First-principles data

tetragonal palladium telluride (Pd4Te) in No. 114, (001) surface, t_film = 14.4 Å by rVV10 → N(E) within ~0.2 eV of EF 0.633 states/eV per atom
monoclinic yttrium platinum silicide (Y2Pt6Si) in No. 12 by r2SCAN+SOC → N(E) within ~0.2 eV of EF 0.371 states/eV per atom
hexagonal Ta2Ni3Zn intermetallic in No. 194, (10-10) surface, t_film = 4.2 Å by AM05 → N(E) within ~0.2 eV of EF 1.063 states/eV per atom
magnesium ruthenium oxide (MgRuO4), (001)-oriented film, thickness ≈ 10 Å, indices referred to the ordered cell by BLYP (remark: doubtful: the cells may be in different spin or electronic states, so their differences needn't come from the stated change) → N(E) within ~0.2 eV of EF 0.668 states/eV per atom
tetragonal TiPd2 intermetallic in No. 139 by r2SCAN+SOC → N(E) within ~0.2 eV of EF 0.628 states/eV per atom, average electron speed at the Fermi level 3.428 10⁵ m/s
tetragonal Nb6NiCu intermetallic in No. 139, (100) surface, t_film = 6.9 Å by r2SCAN meta-GGA → N(E) within ~0.2 eV of EF 1.099 states/eV per atom
tetragonal calcium aluminum silicide (CaAlSi) in No. 109, (100) surface, t_film = 6.3 Å by BEEF-vdW → N(E) within ~0.2 eV of EF 0.691 states/eV per atom
B2 ScZn by OFR2 → N(E) within ~0.2 eV of EF 0.846 states/eV per atom, average electron speed at the Fermi level 3.907 10⁵ m/s
tetragonal Y3Cu intermetallic in No. 123, (110) surface, t_film = 9.8 Å by DFT-LDA → N(E) within ~0.2 eV of EF 1.487 states/eV per atom
CoNi3Al3 in Imm2, (100) surface, 6.6 Å film by r2SCAN+rVV10 (remark: doubtful) → N(E) within ~0.2 eV of EF 0.665 states/eV per atom
tetragonal Ta3W2Mo intermetallic in No. 123 by vdW-DF-cx → N(E) within ~0.2 eV of EF 0.727 states/eV per atom
monoclinic Zr8CN2 in No. 12, (010) surface, t_film = 7.7 Å by MS-B86bl → N(E) within ~0.2 eV of EF 0.824 states/eV per atom